Simulation summary

[HSE06 on r2SCAN geometries] a-InGaZnO (In:Ga:Zn = 1:4:1), Zn atom (bonded to 4 O; to 5 O without the defect; 3.74 Å from the defect) at an O vacancy (charge +2; the missing O was bonded to 2 Ga and 1 Zn; nearest metals Ga at 2.0 Å, Ga at 2.3 Å, Ga at 2.6 Å, Zn at 2.7 Å and In at 3.4 Å) (remark: such values missed their lab check; a learned potential made the glass; includes a lasting rearrangement of the glass): quadrupole coupling C_Q of ⁶⁷Zn = 20.6 MHz
[r2SCAN] Pd on Al sites at the (211) twin boundary in θ-CuAl2, areal solute density 1/0.74 nm⁻² (remark: not checked against measurements): segregation energy from a substitutional site in bulk CuAl2 (negative if bound) (most stable site) = -0.69 eV
[PBEsol] Co (space group P63/mmc, No. 194), [1-210]-oriented step edge, as found on vicinal surfaces inclined toward (10-10), on the (10-11) face, one-layer step derived from non-reconstructed vicinal (40-43), 17.0 Å terraces capped by a narrowly spaced plane pair, energetically preferred edge termination at the PBEsol level, its lowest-coordination site being Co with 8 nearest neighbors: lowering of the step energy by relaxation (per period) = 28 meV, number of missing neighbours per period (within 2.92 Å, beyond the terraces') = 0.56, step period = 2.45 Å, step height = 1.87 Å
[transition-state theory on RPBE//r2SCAN+rVV10] amorphous InGaZnO4 with an unpassivated surface, etch step CHF3(g) → CHF2 (on 1 O) + F (on 1 Ga), with the surface's O-Ga parted (CHF3 breaking its C-F bond), 1.16 nm² surface cell (remark: not checked against measurements; a lower path may exist; one patch of a glass that a learned potential made): log10 of the rate of crossing the barrier in s⁻¹ (from the gas at 1 Torr, per free site, 25 °C) = -29.7, log10 of the rate of crossing the barrier in s⁻¹ (from the gas at 1 Torr, per free site, 250 °C) = -15.9, log10 of the rate of crossing the barrier in s⁻¹ (from the gas at 1 Torr, per free site, 600 °C) = -8.3
[r2SCAN+rVV10] one Re atom on free-standing monolayer 1H-WS2 with two neighbouring S vacancies in the upper face, at the transition state for passing through: deformation energy of the sheet = 5.85 eV
[PBEsol on r2SCAN+rVV10 geometries] a free-standing (001) film of 6 cation layers cut from polar orthorhombic (Pca21) HfO2, polar axis c, 1×2 cell, with 1 × (F⁻ added on the positive face and O replaced by F on the negative face) per 52 Å² cell (remark: not checked against measurements; includes the effect of the field from its faces' net charge; rough, as the bare film leaves this phase): energy change from the bare film (per pair of charges put on the faces, taking up HF and giving off H2O, negative if favorable) = -0.276 eV
[DD-PBE0 on HSE06 geometries] 4H-SiC (space group P63mc, No. 186), Cd atom occupying a Si lattice site (Cd_Si), 4H polytype, charge -1, spin 1/2, on the hexagonal site of Si, about C1 symmetry, nucleus: C with 4 Si at 1.87 to 1.89 Å, 6.41 Å from the atom with the most spin: isotropic ¹³C hyperfine coupling a = 6.43 MHz, axial ¹³C hyperfine coupling b (A∥ = a + 2b) = 6.10 MHz, net spin on the atom (in its Voronoi cell) = 0.051 electrons
[r2SCAN] amorphous form of In2O3, O atom (bonded to 4 In; 3.50 Å from the defect) at interstitial H (charge +1; as a hydroxyl; nearest metals In at 2.4 Å, In at 2.7 Å, In at 2.7 Å, In at 2.8 Å and In at 2.8 Å) (remark: such values missed their lab check; a learned potential made the glass): quadrupole coupling C_Q of ¹⁷O = -0.93 MHz, field-gradient asymmetry η = 0.82
[HSE06] ZrSiO4 (space group I41/amd), F on O's site next to a vacancy of Zr, in its lowest form at each charge (remark: not checked against measurements): transition level above the valence band top at a hydrostatic volume change of -1.5% (-1/-3) = 1.941 eV, transition level above the valence band top at a hydrostatic volume change of +1.5% (-1/-3) = 1.837 eV, transition level above the valence band top at -2% biaxial strain in the (001) plane (-1/-3) = 1.976 eV, transition level above the valence band top at +2% biaxial strain in the (001) plane (-1/-3) = 1.825 eV, transition level above the valence band top at -1% strain under uniaxial stress along [100] in the most favourable orientation (-1/-3) = 1.931 eV, transition level above the valence band top at +1% strain under uniaxial stress along [100] in the most favourable orientation (-1/-3) = 1.894 eV
[HSE06] wurtzite AlN, B atom occupying an Al lattice site adjacent to the N self-interstitial (B_Al–N_i), charge +2, spin 1/2, about Cs symmetry, nucleus: Al with 4 N at 1.85 to 1.94 Å, 2.74 Å from the atom with the most spin, mean of 2 alike: quadrupole coupling eQVzz/h of ²⁷Al = 8.61 MHz, field-gradient asymmetry η = 0.20, net spin on the atom (in its Voronoi cell) = 0.018 electrons, net s spin on the atom (in its PAW sphere) = 0.005 electrons, net p spin on the atom (in its PAW sphere) = 0.008 electrons, net d spin on the atom (in its PAW sphere) = 0.004 electrons
[HSE06] In_P point defect near the interface of a coherent In0.5Ga0.5As epilayer on InP(001), d = 5.2 Å from interface 1 into InP, NN: 4 In (remark: one site in one model): net spin moment (charge state +1) = 3 μB, length of the In atom's shortest bond, to In (charge state +1) = 2.845 Å, intrinsic atomic orbital (IAO) charge of the In atom (charge state +1) = -0.04 e, largest Hirshfeld spin of one atom, on In (charge state +1) = 0.84 μB
[HISS] corundum (Al2O3), Mo in an interstitial position (Mo_i), M_tot = 1 μ_B at q = +5, M_tot = 2 μ_B at q = +4 (remark: the same atoms are lower as another defect; an unsure charge correction; this method missed its lab check): transition level above valence band (+5/+4) = 0.85 eV, transition level below conduction band (+5/+4) = 8.60 eV
[TASK on r2SCAN geometries] MgZnO2 (Pmc21) with W replacing 6.25% of the Mg atoms, i.e. 1.3×10²¹ W atoms per cm³, ordered alloy host, neutral periodic dopants, undoped r2SCAN lattice kept, Wyckoff site symmetry m, no SOC (remark: not checked against measurements; another form is close in energy, and other methods may prefer it): shift of the valence band edge on doping (aligned at the host's cores) = -0.028 eV, spectral weight kept by the valence band edge = 86 %, share of the valence band edge on W = 0.1 %, spin splitting of the valence band edge (minority minus majority) = 0.005 eV
[PBEsol] diffusion of the pair of substitutional S and a vacancy on Si sites along the (113) twin boundary in C54 TiSi2, a shortest, c longest (remark: not checked against measurements): segregation energy from the same defect in bulk TiSi2 (negative if bound) = -1.83 eV
[r2SCAN on r2SCAN+rVV10 geometries] bare Cu(111), C atom (in C2H6N; bonded to 3 H and N; one of 2 alike) of reacted Sn(NMe2)4 (split into C6H18N3Sn (on Cu) and C2H6N (on Cu)), coverage 0.67 per nm² (remark: other products may be lower): Bader charge of C (ground state) = 0.42 e, Bader charge of C (with the core hole, counting its charge) = -0.75 e, adsorbate's gain of Bader electrons with the core hole (which overstates the charge transfer) = 0.54
[PBEsol] Ru (space group P63/mmc), randomly placed Ar atoms on Ru sites, 6.2 per 100 lattice sites: typical distance from Ar to the nearest Ar = 2.93 Å, typical distance from Ar to the nearest Ru = 2.55 Å, typical distance from Ru to the nearest Ru = 2.57 Å
[PBE0-D3(BJ) on r2SCAN+rVV10 geometries] a-SiOₓ (x = 1.75, Si40O70 model), reaction Si-Si + NH3 → Si-NH2 + H-Si of one molecule with one Si-Si bond, one typical site, d(Si–Si) = 2.32 Å, attacked Si bound to 3 O + 1 Si, leaving Si to 2 O + 2 Si, ∠(attacked–leaving–neighbor) = 106°, 106°, 117° (remark: barely checked against measurements; the glass is a bond-switching model; probably about 0.2 eV too low, to judge by coupled cluster on molecules; the search may have missed a lower form): transition-state energy (relative to the free gas and the empty glass) = 2.94 eV
[harmonic transition-state theory on r2SCAN+rVV10//rev-vdW-DF2] the reaction Al(CH3)F2* → AlF2* + CH3* on Al/Ru-terminated RuAl(110) (remark: the same calculation in rev-vdW-DF2 missed its lab check on barriers; the slab's lower magnetic state isn't used): log10 of the forward rate constant in s⁻¹ (200 °C) = 12.3, log10 of the forward rate constant in s⁻¹ (300 °C) = 12.4, log10 of the forward rate constant in s⁻¹ (400 °C) = 12.4, log10 of the backward rate constant in s⁻¹ (300 °C, per site at unit coverages) = 11.3, log10 of the reaction probability per collision from the gas (300 °C) = 0.0
[r2SCAN] In-on-Si substitutional defect near the amorphous SiO2/amorphous InGaZnO4 heterointerface, d = 2.1 Å from interface 1 into a-SiO2, local coordination 4 × O (remark: one site in one model; includes a wider rearrangement of the stack; involves a charge at which the stack's own anions bond to each other; not converged with the cell's size; its depth differs with its charge; the same calculation in HSE06 missed its lab check): transition level above valence band of amorphous InGaZnO4 (+1/-1) = 0.50 eV
[r2SCAN] pristine W(100), one impact of a neutral 25 eV He atom, normal incidence, aim line 1.21 Å off one topmost W and 1.58 Å off a second topmost W, 0 K (remark: not checked against measurements; the slab is thin for this impact; one trajectory, not a mean): lasting energy change (of the relaxed slab holding the He and whatever left it, at rest, over the untouched slab and the free projectile) = 5.82 eV
[r2SCAN+rVV10 with HSE06 band edges] ordered AlSb0.75As0.25 (space group P-43m, No. 215), Ti atom occupying an Al lattice site (Ti_Al), alloy with ordered site occupancies (remark: spin-orbit coupling matters here, and is left out; less sure for a partly filled d or f shell; this method missed its lab check): transition level above valence band (+1/0) = 0.56 eV, transition level below conduction band (+1/0) = 0.86 eV, transition level above valence band (0/-1) = 1.22 eV, transition level below conduction band (0/-1) = 0.20 eV
[PBEsol on r2SCAN geometries] HfB2 (space group P6/mmm, No. 191), vacancy-mediated migration of Ta, on the Hf sublattice, in a pair with one Hf vacancy (remark: not checked against measurements; may not be converged with the cell's size): solute-vacancy binding energy (positive if they attract) = 0.36 eV
[PW6B95-D3(BJ)//ωB97X-D3(BJ)] the gas-phase protolysis Hf(N(CH3)2)3Cp + N2H4 → Hf(N(CH3)2)3(NH2NH) + CpH (remark: the same calculation in ωB97M-V missed its lab check on transition metals' reaction enthalpies): reaction enthalpy at 298 K = 63.3 kJ/mol
[r2SCAN] a-InGaZnO (In:Ga:Zn = 3:1:1), Zn atom (neighbours O at 1.93, 1.94 and 2.01 Å; H at 1.68 Å; nearest metal Zn at 3.03 Å; 1.68 Å from the defect) at an O vacancy holding one H (charge +1; as H on metal; the missing O was bonded to 2 In and 2 Zn; nearest metals Zn at 1.9 Å, Zn at 1.9 Å, In at 2.1 Å, In at 2.5 Å and Zn at 3.7 Å) (remark: not checked against measurements; a learned potential made the glass; without the cell's charged background, about 0.2 eV higher per unit of positive charge; with the core hole its sign may differ): initial-state Zn 1s binding-energy shift (relative to its element's mean in the defect-free film) = 0.52 eV, initial-state Zn 1s binding-energy shift (relative to the same atom without the defect) = 0.63 eV